Simulation summary

1. Mn5MgTe6 [P3m1, no. 156]: MVS largest local spin magnetic moment μ_spin 4.508 Bohr magnetons
2. TlInF6 [P3, no. 143]: r2SCAN meta-GGA (remark: doubtful: it relaxed to a cell whose proportions differ from the given one's by over 8%) effective mass of electrons 0.60 m₀